Simulation summary

According to r2SCAN+rVV10, one Hf atom on free-standing monolayer h-BN with a 21.8° tilt boundary of pentagons and heptagons, with B-B bonds (remark: this method missed its lab check) has an adsorption energy at the most stable site, relative to the isolated atom (positive = bound) of 1.85 eV, an energy at the most stable site relative to bulk Hf of 4.84 eV and a lowest-energy-site energy with respect to an adatom on the pristine monolayer of -0.99 eV.

At the ωB97M-V//ωB97X-D3(BJ) level, the gas-phase dissociation HfCpF3⁺ → HfF3⁺ + Cp (remark: not checked against measurements) shows a ΔE of dissociation at 0 K of 3.10 eV.

According to r2SCAN (VASP), substitutional Si solute on the As site at a coherent (111) twin boundary in cubic gallium(III) arsenide (GaAs) in No. 216 (a rotation twin, charge -1) (remark: not checked against measurements; uncertain by about 0.005 eV from the potential step across the fault) has a dopant segregation energy at the site closest to the fault plane, taken from the side of the polar fault with the lower dopant energy, negative values meaning segregation is favored of 0.020 eV and a dopant segregation energy at the most favorable site near the fault, taken from the side of the polar fault with the lower dopant energy, negative values meaning segregation is favored of -0.001 eV.

At the CCSD(T)//ωB97X-D3(BJ) level, bond scission in a free CF3CHF molecule to form CF3 and CHF (parent molecule: 1,2,2,2-tetrafluoroethyl radical) (remark: not checked against measurements) shows a BDE(0 K) of 3.83 eV.

According to r2SCAN+rVV10, an isolated Rh adatom on single-layer WS2 (unreacted with the surface) (remark: this method missed its lab check) has an E_bind vs. free atom (> 0 if bound) of 2.67 eV.

At the r2SCAN+rVV10//rev-vdW-DF2 level, gaseous Zr2F8 in the saturated vapor over solid ZrF4 (framework structure, space group P42/m, 8 formula units per primitive cell) (remark: the same calculation in rev-vdW-DF2 missed its lab check on differences between like compounds; melting and decomposition are ignored) shows a mole fraction at T(P_vap = 1 Torr) of 0.00036.

At the HSE06//r2SCAN+rVV10 level, the reaction 1/2 Cl2(g) → Cl(surface) on Si(111) bearing one Cl per top Si atom, following adsorption of 3.5 Cl per nm² (1.15 nm² cell) (remark: r2SCAN+rVV10 missed its lab check on metals; a rebuilt layer, which a real surface needn't reach) shows an avg. reaction energy, zero to current coverage of -0.57 eV and a mean reaction energy between 1.7 nm⁻² and this coverage of -0.97 eV.

According to r2SCAN-D4//ωB97X-D3(BJ), the gas-phase ion-pair formation e⁻ + Ti(OMe)3(SMe) → Ti(OMe)2(SMe)⁺ + OCH3⁻ + e⁻ (remark: not checked against measurements) has a thermochemical onset at 0 K of 9.22 eV.

At the DFT-r2SCAN level, Ta interstitial in a-Ta2N (relaxed from the largest voids, mean over sites) (remark: not checked against measurements; a learned potential made the glass; the glass settled further at some sites) shows a formation energy in the Ta-rich limit (bulk Ta reference) of 0.11 eV.

According to CCSD(T)//ωB97X-D3(BJ), the gas-phase ion-pair dissociation e⁻ + AlH3(CO) → AlH2(CO)⁺ + H⁻ + e⁻ (remark: not checked against measurements) has a thermochemical onset at 0 K of 9.38 eV.

At the LAK ΔSCF on r2SCAN geometries level, an O atom (neighbours Zn at 1.91 Å (which has 4 O), In at 2.14 Å (6 O), In at 2.18 Å (5 O), In at 2.25 Å (6 O)) in amorphous In-Ga-Zn oxide (In:Ga:Zn = 2:2:1) (defect-free, quenched sample 1) (remark: not checked against measurements; a learned potential made the glass) shows a ΔBE(O 1s) relative to the O mean in the defect-free film of -0.54 eV.

According to r2SCAN+rVV10, the etch step Cl2(g) → Cl (on 1 O and 1 Zr) + Cl (on 2 Zr) (Cl2 breaking its Cl-Cl bond) on clean m-ZrO2(-111) (1.33 nm² cell) (remark: not checked against measurements) has an adsorption energy E_ads prior to reaction, with negative values for exothermic adsorption of -0.74 eV and a product energy with respect to the separated reactants of -1.50 eV.

According to r2SCAN+rVV10 on rev-vdW-DF2 geometries, an ordered monolayer of the carboxylic acid C11H5F17O2 (R-COOH → RCOO* + H*, R = 1H,1H,2H,2H-perfluorodecyl, H* on a surface anion) on clean monoclinic HfO2(-111) (2.29 molecules per nm², 1 per cell) (remark: not checked against measurements) has a grafting energy per molecule from the vapour onto the ungrafted surface (favourable when negative) of -3.64 eV.

According to scalar-relativistic r2SCAN, a two-atom system of uncharged Ge and Hg in free space (lowest electronic state found, the interaction energy over the bare nuclei's repulsion) (remark: not checked against measurements) has a φ(r = 1.4 Å) of 0.00129, a φ(r = 1.5 Å) of 0.000878, a φ(r = 1.6 Å) of 0.000587, a φ(r = 1.8 Å) of 0.000239, a φ(r = 2 Å) of 6.95e-05 and a φ(r = 2.2 Å) of -9e-06.

At the scalar-relativistic r2SCAN level, a two-atom system of uncharged Nb and I in free space (lowest electronic state found, positive if the I end is positive) shows an electric dipole moment at an internuclear distance of 1.4 Å of 0.70 D, an electric dipole moment at an internuclear distance of 1.5 Å of -0.45 D, an electric dipole moment at an internuclear distance of 1.6 Å of -0.76 D, an electric dipole moment at an internuclear distance of 1.8 Å of -1.24 D, an electric dipole moment at an internuclear distance of 2 Å of -1.57 D and an electric dipole moment at an internuclear distance of 2.2 Å of -2.04 D.

According to optB88-vdW//r2SCAN+rVV10, trimethylaluminium adsorbed on a full inhibitor layer of (dimethylamino)trimethylsilane (bound by SiMe3(NMe2) + H* → SiC3H9* + C2H7N; 2.8 per nm²) on a-SiO2 with a surface OH coverage of 4.1 per nm² (1.45 nm² cell) (remark: not checked against measurements; one patch of a glass that a learned potential made; the slab has a lower form) has a molecular adsorption energy (negative if bound) of -0.68 eV.